Cd substituting for Ga in a sheet of InGaTe2 (1 in 9) was studied in PBEsol+D3, where its work function equals 5.1 eV.
intermetallic ScTaPd₂Sn₂ [R3m, no. 160] was studied in GGA-PBE (remark: without LO-TO splitting), where its top zone-centre optical mode equals 219 cm^-1.